{"formula": "Ir(EtCp)(chd) adsorbed on Ir(111) precovered with 3.7 NH per nm²", "case": "1.61 nm² cell, chd: 1,3-cyclohexadiene", "xc": "r2SCAN+rVV10//rev-vdW-DF2", "remark": "the same calculation in rev-vdW-DF2 missed its lab check on clean surfaces; the layer has a lower arrangement that the search missed; the search may have missed a lower arrangement of the layer", "adsorption energy E_ads (negative = bound) [eV]": -1.16}
{"formula": "interstitial H in amorphous In-Ga-Zn oxide (In:Ga:Zn = 10:1:1)", "case": "177-atom sample no. 4, Fermi level at the conduction band minimum, against ½H2", "xc": "r²SCAN", "remark": "a learned potential made the glass; the activation energy is too high, to judge by measurements", "E_f + Em (lowest formation energy, long-range migration barrier), q = +1 [eV]": -0.24}
{"formula": "HfZrO4", "sg": "Pc", "case": "Zn on Hf's site, net spin 1 μB at charge -1 and 0 μB at charge -2", "xc": "r²SCAN", "remark": "one charge is never the lowest (negative U); from an extrapolated curve; such values missed their lab check", "structural relaxation energy of the q = -1 state from the atomic positions of the q = -2 state [eV]": 0.70, "HR factor, q = -1, starting at the q = -2 geometry": 19}
{"formula": "amorphous Ga-Zn oxide (Ga:Zn = 1:5)", "case": "Zn atom (bonded to 4 O; to 5 O without the defect; 3.90 Å from the defect) at an O vacancy (charge 0; the missing O was bonded to 4 Zn; nearest metals Zn at 1.5 Å, Zn at 1.7 Å, Zn at 2.4 Å, Zn at 2.9 Å and Zn at 3.0 Å)", "xc": "r²SCAN", "remark": "such values missed their lab check; a learned potential made the glass; includes a lasting rearrangement of the glass; the sign means little, as η is near 1", "nuclear quadrupole coupling constant C_Q of ⁶⁷Zn [MHz]": 23.4, "asymmetry parameter η of the electric field gradient tensor": 0.97}
{"formula": "adlayer of Cp on Al-terminated D023-ZrAl3(110)", "case": "1.47 nm² cell", "xc": "optB88-vdW//rev-vdW-DF2", "remark": "not checked against measurements", "average formation energy per adsorbate at a coverage of 4.8 nm⁻², relative to gas-phase CH4 and H2 [eV]": 5.54}
{"formula": "InAlP2(P-4m2):Te_P 1.56%, 3.4×10²⁰ cm⁻³", "case": "ordered alloy, periodic array of neutral dopants, at the undoped r2SCAN lattice, no spin-orbit coupling", "xc": "LAK on r2SCAN geometries", "remark": "not checked against measurements", "ratio of free-electron concentration to dopant concentration": 1}
{"formula": "hydroxylated monoclinic HfO2(-111), with 2.3 terminal OH and 2.3 bridging OH per nm²", "case": "C atom (in C8H19HfO3; bonded to O and 3 C; one of 2 alike) of the adsorbed product of the step O-Hf(OtBu)3* + H2O → O-Hf(OH)(OtBu)2* + tBuOH (earlier: Hf(OtBu)4 binds at O-H and loses OtBu as tBuOH), coverage 0.76 per nm²", "xc": "HSE06 ΔSCF on r2SCAN+rVV10 geometries", "remark": "not checked against measurements; the product may have lower forms", "core-level C 1s binding-energy shift (relative to C bonded to O and 3 C in gaseous Hf(OtBu)4) [eV]": 0.19}
{"formula": "F on O's site in amorphous In-Zn oxide (In:Zn = 1:3)", "case": "at an O site originally bonded to Zn at 1.92 Å, Zn at 2.15 Å, In at 2.17 Å, In at 2.43 Å", "xc": "HISS", "remark": "a learned potential made the glass; not checked against measurements; one site in one model", "Fermi level, counted upwards from the conduction band minimum, at which the ion takes two electrons and parts into a neutral O vacancy and a distant ion (charge +1) [eV]": 0.57}
{"formula": "bilayer of ZrSSe (S-Zr-Se from the bottom) in AbC AbC stacking", "case": "sites lettered from the bottom, anions in capitals", "xc": "rev-vdW-DF2", "remark": "not checked against measurements; sensitive to the choice of valence shells", "spacing of the atomic planes bounding the van der Waals gap [angstrom]": 2.950}
{"formula": "gas-phase ligand exchange CuI + (CH3)3CNH2 → Cu((CH3)3CNH) + HI", "xc": "collision-limit rate theory on CCSD(T)//ωB97X-D3(BJ)", "remark": "the same calculation in ωB97M-V missed its lab check on rates; no saddle was found, and the real rate may be far lower; the pair may be trapped as a complex", "decadic logarithm of an upper limit on the reaction rate constant in cm³ per molecule per second at 100 °C in the high-pressure limit": -33.1, "decadic logarithm of an upper limit on the reaction rate constant in cm³ per molecule per second at 200 °C in the high-pressure limit": -28.1, "decadic logarithm of an upper limit on the reaction rate constant in cm³ per molecule per second at 300 °C in the high-pressure limit": -24.9, "decadic logarithm of an upper limit on the reaction rate constant in cm³ per molecule per second at 400 °C in the high-pressure limit": -22.6}
{"formula": "CH3-precovered (6.5 nm⁻²), Si-terminated NbSi2(10-12) with adsorbed NbI5", "case": "1.53 nm² cell", "xc": "RPBE//rev-vdW-DF2", "remark": "the same calculation in rev-vdW-DF2 missed its lab check on clean surfaces; the surface itself rearranges; includes a transfer of charge that depends on the cell, and is probably overstated; may include a further rebuilding of the surface", "adsorption energy E_ads (negative = bound) [eV]": -0.07}
{"formula": "OH⁻-induced splitting of Si(OH)3-N(CH3)SiH3 (SiCN model cluster) at its Si–N bond under aqueous conditions", "case": "3 further explicit waters, etchant at 1 mol/L, associative path", "xc": "LC-ωPBE-D3(BJ)/SMD//B3LYP-D4", "remark": "this method missed its lab check", "relative Gibbs energy of the pre-reactive complex (25 °C, separated reactants as zero) [kJ/mol]": -9.0, "relative Gibbs energy of TS1 (Si-O formation, 25 °C, separated reactants taken as zero) [kJ/mol]": 53.8, "G(first intermediate, adduct) − G(separated reactants) at 25 °C [kJ/mol]": 28.4, "ΔG‡(TS2, H transfer) measured from the separated reactants at 25 °C [kJ/mol]": 45.6, "relative Gibbs energy of the adduct INT2 (25 °C, separated reactants as zero) [kJ/mol]": 25.5, "G_rel of the 3rd TS (Si-N bond-breaking step, T = 25 °C, zero at isolated reactants) [kJ/mol]": 40.0}